Simulation summary

With r²SCAN, we obtain for the (110) face of TiIrZnGa intermetallic (F-43m) (film 8.6 angstroms in thickness) a surface formation energy of 1.63 J/m^2.
With LDA, we obtain for the (100) surface of Sc3AsTe (P21/m) (19.2 Å film) (remark: doubtful: it includes the strain energy of another functional's geometry) a surface formation energy of 1.15 J/m^2.
Calculations on a 2D form of ordered Hf0.6Zr0.4Se2 with r2SCAN+D3(BJ)-ATM yield an ionization energy of 5.92 eV.
Calculations on a neutral gold-on-magnesium antisite defect (AuMg) (next to 5 Au, 4 Mg and 4 Zr) in Mg3ZrAu2 intermetallic (Pmc21) (24-atom simulation cell) with HSE06 yield a DOS within ~0.4 eV of E_F of 0.402 states/eV per atom.